DFT results

DFT-LDA run on HfO2PbS (space group P4/mmm) finished: calculated smallest direct gap = 1.411 eV
HSE06@PBE run on AlGaInP3 (space group Cm), -4.5% uniaxial strain along [010], other dimensions held finished: calculated smallest direct gap = 1.985 eV